First-principles data

interstitial H at the interfaces of SiO2 on both polar surfaces of Al0.25Ga0.75N, 0.0 Å into the amorphous SiO2 from interface 2, the N face, (000-1), of Al0.25Ga0.75N against SiO2, bonded to 1 O at charge +1, bonded to 1 N at charge -1 / r²SCAN (remark: one site in one model; a metastable level in HSE06; the H stays a proton, with its electrons on the stack's own atoms; its depth differs with its charge; the same calculation in HSE06 missed its lab check) / +1/0 CTL relative to the Al0.25Ga0.75N VBM 2.50 eV